First-principles data

According to r2SCAN, Cs2TeF6 (P-3m1) has a basal-plane hole effective mass of 9.5 m_e. According to r2SCAN, Pd15PtCu4 (P4/mmm) has a net spin moment of 0.14 Bohr magnetons per atom. According to r2SCAN, Rh2PtSn4 (R-3m) has a mean atoms-in-molecules (AIM) basin volume for Rh of 20.0 Å^3, a mean atoms-in-molecules (AIM) basin volume for Pt of 22.9 Å^3 and a mean atoms-in-molecules (AIM) basin volume for Sn of 19.9 Å^3. At the r2SCAN+rVV10 level, LaTh3Bi4 (Cmmm) shows a Bi 6s orbital occupancy per atom of 1.5, a band center ε_6s − EF of occupied Bi states of -11.27 eV, a Bi 6p orbital occupancy per atom of 3.6 and a band center ε_6p − EF of occupied Bi states of -2.88 eV.